Computed values

formula & symmetry & case & functional & remark & theoretical energy gap [eV] & lab value \\
\hline
Cd$_{2}$OSe & I-42d & - & PBEsol & - & 0.00 & - \\
Bi2AsN & P4/mmm & - & WC & - & 0.00 & - \\
rhombohedral LaFeO$_{3}$ & - & - & WC & - & 0.00 & - \\
Li$_{4}$CaBi$_{2}$ & R-3m & in the unit cell of Li$_{4}$CaSb$_{2}$ & HSE06 & - & 0.88 & - \\
ZrSi$_{5}$N$_{8}$ & R-3m & in the unit cell of ZrGe$_{5}$N$_{8}$ & HSE06 & - & 2.25 & - \\
RbB$_{2}$NbO$_{6}$ & R-3 & in the unit cell of KB$_{2}$NbO$_{6}$ & DD-r2SCANH & - & 5.60 & - \\
BaSrPdAg & Amm2 & -1% biaxial strain parallel to (001) & PBEsol & - & 0.00 & - \\
ZrNi$_{2}$Ge & P6$_{3}$/mmc & - & LDA & - & 0.00 & - \\
TiNbCoSi$_{2}$ & I-4m2 & at 2.5 GPa & PBEsol+DMFT & - & 0.00 & - \\
Si$_{2}$Br & R-3m & - & LDA & - & 0.83 & - \\
Ti3Sn2S5Se5 & P3m1 & at 8 GPa & OFR2 & - & 0.00 & - \\
BeMg$_{3}$SeTe$_{2}$S & Cm & - & PBEsol+D3(BJ) & - & 1.38 & - \\
Au$_{3}$Pd & Pmm2 & - & r2SCAN+rVV10+SOC & - & 0.00 & - \\
AlP & I4/m & at 1 GPa & HSE06 & doubtful: the cell isn't fully relaxed & 0.00 & AlP (zincblende, F-43m) at ambient pressure: band gap = 2.42 eV (300 K, indirect) \\
AgCuCl$_{6}$ & P312 & - & PBEsol+SOC & - & 0.00 & - \\
Ir$_{2}$CuZn$_{5}$ & I4/mmm & - & HSE06 & - & 0.00 & - \\
2H delafossite YCuO$_{2}$ & - & +1% (0001) biaxial strain, out-of-plane dimension fixed & TM & - & 2.62 & unstrained YCuO2 (phase not stated): optical gap = 3.5 eV \\
Co$_{2}$PtNiAl$_{2}$ & P-4m2 & - & HISS & - & 0.00 & - \\
TiSi4C5 & I-4 & +3.6% biaxial strain in the (001) plane, other dimensions held & r2SCANh & - & 2.79 & - \\
CaLaNi2Si4 & Amm2 & +3% biaxial strain in the (100) plane, other dimensions held & LDA & - & 0.00 & - \\
HfTaNbC$_{3}$ & I4mm & - & PBEsol & - & 0.00 & - \\
Sr2AgSb & R-3m & - & B1WC & - & 0.51 & - \\
CoNiGa$_{2}$Ge$_{2}$ & P-4m2 & - & r2SCAN & - & 0.00 & - \\
BaGa$_{2}$SiSe$_{6}$ & P1 & - & r2SCAN & - & 2.69 & BaGa2SiSe6 (trigonal, R3): band gap = 2.88 eV \\